First-principles data

Q: What does PBEsol give for ordered Hf₀.₅Zr₀.₅NbO₄ in Pmm2 (+1% isotropic strain within the (001) plane)?
A: The unit-cell parameter a is 3.588 Å, the b-axis length is 7.154 Å, the lattice parameter c is 5.031 Å, the density ρ is 7.503 g/cc, the ⟨dNN⟩ is 2.058 Å and the distance from niobium to the closest atom in its first coordination shell is 2.031 Å.

Task: estimate the r2SCAN result for quartz-type boron phosphate in P3₁21.
Answer: unit-cell parameter a 4.475 Å, lattice parameter c 9.941 Å, density ρ 3.057 g/cc and ⟨dNN⟩ 1.472 Å
As measured, it has a = 4.47, c = 9.93 Å (low-quartz, prepared under high pressure) and a density of 3.05 g/cm³ (quartz type, sink-float).

Task: estimate the r2SCAN result for OII-hafnium oxide.
Answer: unit-cell parameter a 5.518 Å, b-axis length 3.300 Å, lattice parameter c 6.439 Å, density ρ 11.92 g/cc, ⟨dNN⟩ 2.128 Å and distance from oxygen to the closest atom in its first coordination shell 2.119 Å
Experiment gives HfO2 (phase not stated) a density of 10.2 g/cm³.

Task: estimate the r2SCAN result for V₅CN₄ in R3̄m.
Answer: unit-cell parameter a 2.907 Å, lattice parameter c 35.60 Å, density ρ 6.172 g/cc, ⟨dNN⟩ 2.040 Å, distance from nitrogen to the closest atom in its first coordination shell 2.040 Å and longest N bond length in the first coordination shell 2.109 Å